Relaxed structures from a DFT study of RuF3 adsorbed on Al/Ru-terminated RuAl(110)

They can include metastable forms and reference structures, such as a clean host or a free molecule. Learned potentials proposed many of the starting structures, and made any amorphous part.

A slab (Al32F3Ru33), relaxed in rev-vdW-DF2 with the first 32 atoms held:
68
Lattice="10.3674 0 0 -3.4558 9.7744 0 0 0 22.5" pbc="T T F"
Ru 0.864 1.222 6
Al 3.456 1.222 6
Ru 6.048 1.222 6
Al 8.639 1.222 6
Al 0 3.665 6
Ru 2.592 3.665 6
Al 5.184 3.665 6
Ru 7.776 3.665 6
Ru -0.864 6.109 6
Al 1.728 6.109 6
Ru 4.32 6.109 6
Al 6.912 6.109 6
Al -1.728 8.553 6
Ru 0.864 8.553 6
Al 3.456 8.553 6
Ru 6.048 8.553 6
Al 0 0 8.116
Ru 2.592 0 8.116
Al 5.184 0 8.116
Ru 7.776 0 8.116
Ru -0.864 2.444 8.116
Al 1.728 2.444 8.116
Ru 4.32 2.444 8.116
Al 6.912 2.444 8.116
Al -1.728 4.887 8.116
Ru 0.864 4.887 8.116
Al 3.456 4.887 8.116
Ru 6.048 4.887 8.116
Ru -2.592 7.331 8.116
Al 0 7.331 8.116
Ru 2.592 7.331 8.116
Al 5.184 7.331 8.116
Ru 0.873 1.221 10.209
Al 3.46 1.218 10.2
Al 8.667 1.261 10.163
Al 0 3.666 10.223
Ru 2.596 3.657 10.209
Al 5.184 3.665 10.183
Ru 7.772 3.673 10.209
Ru -0.873 6.11 10.209
Al 1.7 6.07 10.163
Al 6.907 6.111 10.2
Al -1.728 8.553 10.183
Al 3.456 8.552 10.182
Ru 6.056 1.199 10.268
Ru 4.311 6.13 10.266
Ru 0.887 8.551 10.266
Ru 6.024 8.553 10.268
Ru 2.515 0.017 12.27
Ru 7.778 0.003 12.294
Ru 9.49 2.424 12.305
Ru 4.279 2.51 12.269
Ru 6.089 4.821 12.27
Ru 0.879 4.908 12.304
Ru -2.515 7.314 12.269
Ru 2.59 7.328 12.295
Al 6.915 2.42 12.351
Al 1.694 2.468 12.363
Al -1.693 4.863 12.363
Al 3.454 4.912 12.351
Al 0.024 7.337 12.351
Al 6.888 9.769 12.351
Al 5.05 0.094 12.492
Al 5.317 7.236 12.491
Ru 3.457 8.553 14.154
F 5.145 7.359 14.299
F 1.769 9.746 14.299
F 3.456 8.551 16.036

A slab (Al32F3Ru33), relaxed in rev-vdW-DF2 with the first 32 atoms held:
68
Lattice="10.3674 0 0 -3.4558 9.7744 0 0 0 22.5" pbc="T T F"
Ru 0.864 1.222 6
Al 3.456 1.222 6
Ru 6.048 1.222 6
Al 8.639 1.222 6
Al 0 3.665 6
Ru 2.592 3.665 6
Al 5.184 3.665 6
Ru 7.776 3.665 6
Ru -0.864 6.109 6
Al 1.728 6.109 6
Ru 4.32 6.109 6
Al 6.912 6.109 6
Al -1.728 8.553 6
Ru 0.864 8.553 6
Al 3.456 8.553 6
Ru 6.048 8.553 6
Al 0 0 8.116
Ru 2.592 0 8.116
Al 5.184 0 8.116
Ru 7.776 0 8.116
Ru -0.864 2.444 8.116
Al 1.728 2.444 8.116
Ru 4.32 2.444 8.116
Al 6.912 2.444 8.116
Al -1.728 4.887 8.116
Ru 0.864 4.887 8.116
Al 3.456 4.887 8.116
Ru 6.048 4.887 8.116
Ru -2.592 7.331 8.116
Al 0 7.331 8.116
Ru 2.592 7.331 8.116
Al 5.184 7.331 8.116
Al -1.765 8.501 10.109
Al 3.47 1.242 10.211
Al 8.64 1.221 10.199
Al 0.016 3.667 10.185
Al 5.2 3.688 10.187
Ru 7.787 3.669 10.206
Ru -0.861 6.101 10.204
Al 1.727 6.109 10.198
Ru 4.319 6.121 10.206
Al 6.911 6.109 10.228
Al 3.451 8.569 10.184
Ru 6.039 8.553 10.204
Ru 0.902 1.214 10.303
Ru 6.016 1.237 10.251
Ru 2.616 3.641 10.251
Ru 0.844 8.586 10.303
Al 6.951 2.415 12.33
Ru 9.461 2.516 12.266
Ru 0.814 4.906 12.278
Al 3.415 4.916 12.33
Ru 6.034 4.868 12.296
Ru 2.673 7.316 12.266
Ru -2.53 7.42 12.296
Ru -0.965 9.634 12.284
Ru 4.352 9.734 12.278
Al 10.292 0.045 12.36
Ru 4.387 2.54 12.403
Al 8.588 4.956 12.361
Al 0.066 7.276 12.359
Al 5.265 7.306 12.361
Al 1.659 2.541 12.451
Al 1.841 9.743 12.451
Ru 3.296 0.999 14.096
F 1.678 2.254 14.271
F 1.562 9.665 14.271
F 4.51 2.712 14.545
